NaTl2CrCl6 (space group P-3m1), (10-10) surface, 11.9 Å film / PET-OMat-S (machine-learned potential) / surface energy: 0.1 J/m²
Ti2TaW2Mo4 (001) (space group C2/m), d_slab = 13.4 Å / EAM (force field) / surface energy: 1.7 J/m²